Calculated properties

DFT-HSE06 predicts that ruthenium at an interstitial site (Ru_i) in alpha-Al2O3 (charge -1, spin 1/2, about C1 symmetry, nucleus: Ru with 4 O at 2.01 to 2.52 Å and 3 Al at 2.19 to 2.28 Å, part of the defect and with the most spin) (remark: this charge is never the stable one) has a net spin on the atom (in its Voronoi cell) of 0.723 electrons, a net s spin on the atom (in its PAW sphere) of 0.016 electrons, a net p spin on the atom (in its PAW sphere) of 0.011 electrons, a net d spin on the atom (in its PAW sphere) of 0.628 electrons and a net f spin on the atom (in its PAW sphere) of 0.001 electrons. DFT-HSE06 gives a dangling bond on a Ge atom back-bonded to three Ge atoms, with F added, near the interface between GeO2 and Ge(001) (0.8 Å from interface 1 on the Ge side) (remark: one site in one model; the site was built around H, so may be tight; a lower structure may be missing; not checked against measurements) a binding energy (positive if bound) relative to a free F atom (charge 0 before and after) of 4.29 eV, a binding energy (positive if bound) relative to a free F atom (Fermi level at the VBM of Ge) of 4.29 eV, a binding energy (positive if bound) relative to a free F atom (Fermi level at mid-gap of Ge) of 4.01 eV and a binding energy (positive if bound) relative to a free F atom (Fermi level at the CBM of Ge) of 3.68 eV. DFT-r2SCAN gives molybdenum substituted for tungsten at the (103)[010] symmetrical tilt grain boundary in C11b-structured WSi2 (ground-state solute position, one solute per 1.00 nm² of boundary) a shortest Mo-Si distance from the solute of 2.60 Å, a shortest Mo-W distance from the solute of 3.19 Å, a Bader charge of the Mo solute of 0.19 e and a Voronoi volume of the Mo solute of 13.4 Å³. r²SCAN molecular dynamics gives the Te knock-on in Sb2Te3 (tetradymite structure, recoiling atom with 3 Sb bonds, 140-atom supercell, 0 K, at the r2SCAN+rVV10 lattice, about 3° off the reversed bond vector of one neighbour, 86° from the nearest bond, 122° from the c axis, trajectory line 1.2 Å from the Te atom 3.7 Å ahead) (remark: not checked against measurements; from the kinematics of one head-on collision with a free atom) a minimum H ion energy to give the threshold recoil (for any lasting damage) of 366 eV, a minimum He ion energy to give the threshold recoil (for any lasting damage) of 96.6 eV, a minimum B ion energy to give the threshold recoil (for any lasting damage) of 39.6 eV, a minimum F ion energy to give the threshold recoil (for any lasting damage) of 25.3 eV, a minimum Ar ion energy to give the threshold recoil (for any lasting damage) of 15.7 eV and a minimum As ion energy to give the threshold recoil (for any lasting damage) of 12.2 eV. DFT-HSE06 gives an indium–fluorine defect pair (In_Ge–F_i) in Ge (at the measured lattice, charge 0, C1 but nearly Cs symmetry, local vibrational mode: the highest of 2, mainly a stretch of Ge-F) (remark: the cell may be too small) a harmonic wavenumber (64-site cell, one k-point) of 554 cm-1. harmonic transition-state theory on rev-vdW-DF2 gives the surface reaction HCOOH_ads → HCOO_ads + H_ads on Mo(110) with 3.6 × 10¹⁴ cm⁻² of preadsorbed PF3 (supercell area of 1.12 nm²) (remark: this method missed its lab check on clean surfaces' barriers) a log10 of the forward rate constant in s⁻¹ (200 °C) of 7.7, a log10 of the forward rate constant in s⁻¹ (300 °C) of 8.7, a log10 of the forward rate constant in s⁻¹ (400 °C) of 9.4 and a log10 of the backward rate constant in s⁻¹ (300 °C, per site at unit coverages) of -2.0. PBEsol on r²SCAN geometries predicts that chromium diffusion via vacancies in MoN (Pnma, No. 62) (on the Mo site, paired with a V_Mo, axes b < c < a) (remark: the same calculation in r2SCAN missed its lab check; the perfect host can distort, which makes this less sure) has an activation energy of diffusion at a fixed vacancy concentration of 2.59 eV. ωB97X-D3(BJ) gives gaseous P(NEtMe)2(OH)⁺ (doublet, cation of: bis(ethylmethylamino)(hydroxy)phosphine) a highest Hirshfeld spin population on one ethylmethylamido ligand of 0.34 and a Hirshfeld spin population on the hydroxo ligand of 0.09. DFT-r2SCAN predicts that an O atom (bonded to 2 In and 2 Zn; 2.73 Å from the defect) at an O vacancy with one H 2.5 Å away (charge -1; as H on metal; the missing O was bonded to 1 In and 3 Zn; the metals nearest to the vacant site are In at 1.6 Å, Zn at 1.8 Å, Zn at 1.8 Å, Zn at 2.1 Å and In at 3.4 Å) in amorphous In-Zn oxide (In:Zn = 1:2) (remark: not checked against measurements; a learned potential made the glass; it may ionize in a larger cell; metals trap two of the electrons, and in HSE06 such forms are almost never as stable as charge +1; without the cell's charged background, about 0.2 eV higher per unit of positive charge; with the core hole its sign may differ) has an initial-state O 1s binding-energy shift (relative to its element's mean in the defect-free film) of -0.07 eV and an initial-state O 1s binding-energy shift (relative to the same atom without the defect) of -0.12 eV. PBE0-D3(BJ)//ωB97X-D3(BJ) gives the gas-phase dissociative electron attachment e⁻ + Ti(OMe)4(OMe2) → Ti(OMe)3(OMe2)⁻ (as loosely held pieces) + OCH3 (remark: not checked against measurements) a thermochemical threshold energy at 0 K of 3.94 eV. G0W0@ωB97X-D3(BJ)//ωB97X-D3(BJ) gives gaseous Si(NMe2)(OH) (name: (dimethylamido)(hydroxo)silicon) a binding energy of occupied level 7 (counted from the highest, with levels of like energy grouped) of 14.3 eV, a binding energy of occupied level 8 (counted from the highest, with levels of like energy grouped) of 15.4 eV, a binding energy of occupied level 9 (counted from the highest, with levels of like energy grouped) of 15.8 eV, a binding energy of occupied level 10 (counted from the highest, with levels of like energy grouped) of 16.3 eV and a binding energy of occupied level 11 (counted from the highest, with levels of like energy grouped) of 18.2 eV. DFT-HSE06 predicts that an aluminum–carbon defect pair (Al_Si–C_Si) in β-Si3N4 (net magnetization 1 μB (q = -2), 0 μB (q = -3)) (remark: the pair isn't bound at some charges; such values missed their lab check) has an emission width at 0 K (hole capture at charge -3) of 0.82 eV. ωB97X-D3(BJ) predicts that the transition state of the gas-phase oxidative addition IrH(PF3)3 + CH3OH → IrH2(CH3O)(PF3)3 (singlet path) has a O-H distance (breaking bond) of 1.39 Å, a O-H Mayer bond order (breaking bond) of 0.33, a Ir-O distance (forming bond) of 2.15 Å, a Ir-O Mayer bond order (forming bond) of 0.45, a Ir-H distance (forming bond) of 1.67 Å and a Ir-H Mayer bond order (forming bond) of 0.54. DFT-r2SCAN gives antimony diffusion via vacancies in Zr (P6_3/mmc, No. 194) (occupying the Zr lattice site, associated with a missing Zr atom) (remark: this method missed its lab check on differences between solutes) an activation energy of diffusion with equilibrium vacancies of 3.10 eV and an activation energy of diffusion at a fixed vacancy concentration of 0.80 eV. r²SCAN with HSE06 band edges predicts that ruthenium at an interstitial site (Ru_i) in bixbyite Dy2O3 (remark: a lower state may be missing; less sure for a partly filled d or f shell; a charge may not be stable; an unsure finite-size correction; the carriers may be the host's own; the host's gap may be too narrow) has a transition level above valence band (+5/+4) of 0.23 eV and a transition level below conduction band (+5/+4) of 5.22 eV. LAK on r²SCAN geometries predicts that an O atom (bonded to 4 In; 3.05 Å from the defect) at interstitial H (charge -1; as a hydroxyl; nearest metals In at 2.6 Å, In at 2.6 Å, Ga at 2.8 Å, Ga at 2.9 Å and In at 2.9 Å) in amorphous In-Ga oxide (In:Ga = 2:1) (remark: such values missed their lab check; a learned potential made the glass; it may ionize in a larger cell; metals trap two of the electrons, and in HSE06 such forms are almost never as stable as charge +1; includes a lasting rearrangement of the glass) has a quadrupole coupling C_Q of ¹⁷O of 1.74 MHz. DFT-HSE06 gives a magnesium–phosphorus defect pair (Mg_Si–P_Si) in 4H-SiC (P6_3mc, No. 186) (lowest-energy configuration for each charge state) (remark: not checked against measurements) a change in formation energy at a hydrostatic volume change of -1.5% (charge +1, Fermi level at the valence band top) of 102 meV, a change in formation energy at a hydrostatic volume change of +1.5% (charge +1, Fermi level at the valence band top) of -103 meV, a change in formation energy at -2% biaxial strain in the (001) plane (charge +1, Fermi level at the valence band top) of 304 meV, a change in formation energy at +2% biaxial strain in the (001) plane (charge +1, Fermi level at the valence band top) of -254 meV, a change in formation energy at -1% strain under uniaxial stress along [100] in the most favourable orientation (charge +1, Fermi level at the valence band top) of 85 meV and a change in formation energy at +1% strain under uniaxial stress along [100] in the most favourable orientation (charge +1, Fermi level at the valence band top) of -69 meV. TASK on r²SCAN geometries predicts that ZnTe:N (F-43m, [N] = 1.1×10²¹ cm⁻³, 6.25% of the Te sublattice) (without spin-orbit coupling, r2SCAN+rVV10 cell size and shape kept as before doping, periodically spaced neutral dopants) (remark: not checked against measurements) has an energy of the conduction valley at L relative to the band edge (undoped host) of 0.263 eV. transition-state theory on RPBE with r²SCAN+rVV10's prefactor predicts that an isolated In adatom at a close-packed step edge of Cu(100) (remark: the same calculation in r2SCAN+rVV10 missed its lab check on barriers) has a rate per path of hopping on the terrace (25 °C) of 1.8e+09 s⁻¹, a rate per path of hopping on the terrace (100 °C) of 7.5e+09 s⁻¹, a rate per path of hopping on the terrace (250 °C) of 3.8e+10 s⁻¹ and a rate per path of hopping on the terrace (400 °C) of 9.2e+10 s⁻¹. harmonic transition-state theory on optB88-vdW//rev-vdW-DF2 gives the step NH3* + Cl* → NH2* + HCl* on Ni2Al3(10-11) with Al termination (remark: the same calculation in rev-vdW-DF2 missed its lab check on barriers) a log10 of the backward rate constant in s⁻¹ (300 °C, per site at unit coverages) of 9.0. RPBE on r²SCAN geometries gives Os migration by the vacancy mechanism in VN (P-6m2) (on V's site, paired with a vacancy of V) (remark: not checked against measurements; activation energies built on it missed their lab check) a migration barrier (along [001]) of 2.81 eV, a upper bound on the migration barrier (in all three dimensions) of 3.77 eV and a top of the highest hop in which the guest moves (above the lowest guest-vacancy pair) of 1.88 eV. rev-vdW-DF2//r²SCAN+rVV10 predicts that MoCl5 on the fluorinated (001) surface of monoclinic HfO2 carrying 7.6 bridging F atoms per nm² (molecular adsorption, coverage 0.95 nm⁻²) (remark: not checked against measurements; one of several forms of this termination; the surface is metastable, as it has a lower form) has an adsorption energy (negative if bound) of -1.32 eV. r²SCAN+rVV10 predicts that a surface O atom (bonded to Si, and to Cr of the adsorbate; 0.1 Å above the adsorbate-free surface's top heavy atom) beside the adsorbed product of the step O-CrO2Cl* + H2O → O-CrO2(OH)* + HCl (earlier: CrO2Cl2 binds at O-H and loses Cl as HCl) on (101)-oriented α-cristobalite SiO2 with a single-silanol surface concentration of 4.9 × 10¹⁴ cm⁻² (coverage 0.61 × 10¹⁴ cm⁻²) (remark: the product may have lower forms) has a bond length O-Si of 1.63 Å and a bond length O-Cr (to the adsorbate) of 1.75 Å. rev-vdW-DF2 gives the dissociation of adsorbed IrH(CO)4 to adsorbed IrH(CO)3 and CO on the Ir(111) surface with NH preadsorbed at a coverage of 5.8 nm⁻² (supercell area of 1.03 nm²) (remark: the layer rearranges into a higher form than its reference, and a lower one may exist; an earlier saddle may be higher) a Ir-C distance in the transition state (breaking bond) of 3.03 Å, a magnitude of the transition state's imaginary frequency (rigid slab) of 141 cm-1, a net Bader charge on the adsorbate in the transition state of -0.48 e and a zero-point correction to the forward barrier of -0.02 eV.